Calculated properties

| Formula | Space group | System | Functional | Remark | Result | experimental value |
|---|---|---|---|---|---|---|
| Re3S3SeTe2 | Cm | - | rev-vdW-DF2 | - | DOS within ~0.2 eV of EF 0.273 states/eV per atom; spin polarisation in the vicinity of the Fermi level 12.78 %; largest local magnetic moment (spin contribution) 0.450 Bohr magnetons | - |
| monoclinic NiPtFe3Co | Pm, #6 | - | vdW-DF2 | - | DOS within ~0.2 eV of EF 0.750 states/eV per atom; spin polarisation in the vicinity of the Fermi level -51.23 %; largest local magnetic moment (spin contribution) 2.726 Bohr magnetons | - |
| hexagonal Zr6SiSb2 | P-62m, #189 | - | BEEF-vdW | - | DOS within ~0.2 eV of EF 0.466 states/eV per atom | - |
| TiAl3-type Pt3V | - | +1.5% biaxial strain in the (100) plane | DFT-r2SCAN | - | DOS within ~0.2 eV of EF 0.763 states/eV per atom; mean Fermi velocity ⟨vF⟩ 4.014 10⁵ m/s; spin polarisation in the vicinity of the Fermi level 42.84 %; largest local magnetic moment (spin contribution) 1.320 Bohr magnetons; strain energy per atom 6.601 meV per atom; mean biaxial stress (tension positive) 4.690 GPa | unstrained Pt3V (phase not stated): ordered moment = 1 μB (for V, 1.7 K, atomically ordered) |
| rhombohedral Pb2Hf2C | R-3m, #166 | - | DFT-HSE06 | - | DOS within ~0.2 eV of EF 0.567 states/eV per atom | - |
| cubic CuPt6Cr | Fm-3m, #225 | at 4 GPa | DFT (LDA) | - | DOS within ~0.2 eV of EF 1.081 states/eV per atom; spin polarisation in the vicinity of the Fermi level 22.34 %; largest local magnetic moment (spin contribution) 2.380 Bohr magnetons | - |
| monoclinic PbNiAg2O4 | P2/m, #10 | - | DFT (LDA) | not the ground state | DOS within ~0.2 eV of EF 0.211 states/eV per atom; spin polarisation in the vicinity of the Fermi level 76.86 %; largest local magnetic moment (spin contribution) 1.402 Bohr magnetons | - |
| tetragonal PdCrMo2N | P4/mmm, #123 | - | DFT-PBEsol | - | DOS within ~0.2 eV of EF 0.959 states/eV per atom; spin polarisation in the vicinity of the Fermi level 2.19 %; largest local magnetic moment (spin contribution) 0.693 Bohr magnetons; magnetocrystalline anisotropy energy E_MCA (positive favors an easy axis) -0.038 meV per atom; magnetocrystalline anisotropy energy density (positive for an easy axis) -0.481 MJ/m³; orbital contribution to the magnetic moment of the most magnetic element -0.009 Bohr magnetons | - |
| Pd5ZnBi | P4/mmm | - | r2SCAN+rVV10 | - | DOS within ~0.2 eV of EF 0.511 states/eV per atom | - |
| cubic CdAg3 | Pm-3m, #221 | on the lattice of Ag3In | DFT-HSE06 | - | DOS within ~0.2 eV of EF 0.224 states/eV per atom | - |
| PdAgGa2 | P4/mmm | on the lattice of PdCuGa2 | HSE03 | - | DOS within ~0.2 eV of EF 0.184 states/eV per atom; mean Fermi velocity ⟨vF⟩ 13.19 10⁵ m/s | - |
| monoclinic NiGe | C2/m, #12 | +1.5% biaxial strain in the (001) plane | BEEF-vdW | - | DOS within ~0.2 eV of EF 0.406 states/eV per atom | - |